DFT results

Formula  Space group  System  Theory  Remark  Result
wurtzite BeTe  P63mc, hexagonal  biaxially strained by +2.4% in the (0001) plane, cell otherwise fixed  r²SCAN  -  mean nearest-neighbour distance 2.476 Å; shortest Be–X distance (X in the first shell) 2.476 Å; maximum first-shell Be–neighbour separation r_max 2.497 Å
Cu2PdZn4  I4/mmm, tetragonal  lattice parameters set to Ir2PdZn4 values  r²SCAN  -  mean nearest-neighbour distance 2.574 Å; mean distance d_avg of the 8 nearest atoms from the Cu site 2.574 Å
HfN  P63/mmc  on the lattice of NbN  r²SCAN  -  mean nearest-neighbour distance 2.210 Å; mean distance d_avg of the 6 nearest atoms from the Hf site 2.210 Å
Ag2NaInBr4  P2/m, monoclinic  lattice parameters set to K2NaInBr4 values  HSE  -  mean nearest-neighbour distance 3.051 Å; mean distance d_avg of the 6 nearest atoms from the Ag site 3.156 Å
Zr4CN3  Amm2, orthorhombic  lattice parameters set to Nb4CN3 values  r²SCAN  -  mean nearest-neighbour distance 2.227 Å; mean distance d_avg of the 6 nearest atoms from the Zr site 2.238 Å
NaCuInGaTe4  I-4, tetragonal  lattice parameters set to AgCuInGaTe4 values  r²SCAN  -  mean nearest-neighbour distance 2.636 Å; mean distance d_avg of the 4 nearest atoms from the Na site 2.883 Å
SrO2  Cmcm, orthorhombic  under uniaxial strain of -3% in the [100] direction, other dimensions fixed  r²SCAN  -  mean nearest-neighbour distance 1.817 Å; shortest O–X distance (X in the first shell) 1.493 Å; maximum first-shell O–neighbour separation r_max 1.493 Å
ordered In0.5Al0.5P0.5As0.5  R3m, rhombohedral  biaxially strained by +3% in the (0001) plane, cell otherwise fixed  r²SCAN  -  mean nearest-neighbour distance 2.472 Å; shortest In–X distance (X in the first shell) 2.586 Å; maximum first-shell In–neighbour separation r_max 2.673 Å
In5GaAs6  P-4m2, tetragonal  lattice parameters set to In5GaP6 values  r²SCAN  -  mean nearest-neighbour distance 2.515 Å; mean distance d_avg of the 4 nearest atoms from the As site 2.526 Å
RbB3S5  P1, triclinic  lattice parameters set to KB3S5 values  r²SCAN  -  mean nearest-neighbour distance 1.976 Å; mean distance d_avg of the 16 nearest atoms from the Rb site 3.636 Å
CuAl3P2Se2  P-4m2, tetragonal  biaxially strained by +2% in the (001) plane, cell otherwise fixed  r²SCAN  -  mean nearest-neighbour distance 2.416 Å; shortest P–X distance (X in the first shell) 2.400 Å; maximum first-shell P–neighbour separation r_max 2.408 Å
Al2TeSSe  Cc, monoclinic  -  r²SCAN  doubtful: two programs disagree under PBEsol  mean nearest-neighbour distance 2.374 Å; b lattice parameter 9.777 Å
FrK3Br4  Cmmm, orthorhombic  lattice parameters set to FrRb3Br4 values  HSE  -  mean nearest-neighbour distance 3.491 Å; mean distance d_avg of the 6 nearest atoms from the K site 3.516 Å
Pb3Ge2Si  P3m1  on the lattice of Sn3Ge2Si  r²SCAN  -  mean nearest-neighbour distance 2.629 Å; mean distance d_avg of the 4 nearest atoms from the Pb site 2.638 Å
AlLa2  P4/mmm, tetragonal  lattice parameters set to MgLa2 values  r²SCAN  -  mean nearest-neighbour distance 3.427 Å; mean distance d_avg of the 12 nearest atoms from the Al site 3.539 Å
Sr2MgTeO6  C2/m, monoclinic  lattice parameters set to Sr2PdTeO6 values  r²SCAN  -  mean nearest-neighbour distance 2.054 Å; mean distance d_avg of the 4 nearest atoms from the Mg site 1.982 Å
VInAsF6  P3, trigonal  lattice parameters set to VInSbF6 values  r²SCAN  doubtful: two programs disagree under PBEsol  mean nearest-neighbour distance 1.959 Å; mean distance d_avg of the 3 nearest atoms from the As site 1.812 Å
ordered Cd0.5Hg0.5S0.5Te0.5  R3m, rhombohedral  biaxially strained by -3.6% in the (10-10) plane, cell otherwise fixed  r²SCAN  -  mean nearest-neighbour distance 2.590 Å; shortest Hg–X distance (X in the first shell) 2.568 Å; maximum first-shell Hg–neighbour separation r_max 2.787 Å
AgSbSe  C2/m  on the lattice of AgSbTe  r²SCAN  -  mean nearest-neighbour distance 2.668 Å; mean distance d_avg of the 5 nearest atoms from the Se site 2.823 Å
CaLuZn  I4mm, tetragonal  lattice parameters set to CaLaZn values  r²SCAN  -  mean nearest-neighbour distance 3.130 Å; mean distance d_avg of the 4 nearest atoms from the Lu site 3.015 Å
Sr4Ta2O9  P63/m, hexagonal  lattice parameters set to Ca4Ta2O9 values  HSE  -  mean nearest-neighbour distance 2.043 Å; mean first-shell distance at the Sr site 2.414 Å
HfPdAgSn  F-43m, cubic  lattice parameters set to HfPdAgAl values  r²SCAN  -  mean nearest-neighbour distance 2.800 Å; mean distance d_avg of the 8 nearest atoms from the Sn site 2.800 Å
Mg2Ga2S3Te2  P-3m1  on the lattice of Mg2Al2S3Te2  HSE06+D3  -  mean nearest-neighbour distance 2.427 Å; mean first-shell distance at the Ga site 2.187 Å
HfSiO4  P63mc, hexagonal  lattice parameters set to TiSiO4 values  HSE  -  mean nearest-neighbour distance 1.605 Å; mean distance d_avg of the 4 nearest atoms from the Hf site 1.851 Å